DFT results

## K2SrNpO4 in P2/m
r2SCAN+U results
other spins edge below the valence band top: 1.67 eV
other spins edge above the conduction band bottom: 0.41 eV

## Eu(BH4)2 (europium(II) borohydride) in Pbcn
DFT (r2SCAN) results
other spins edge below the valence band top: 4.27 eV
other spins edge above the conduction band bottom: 0.57 eV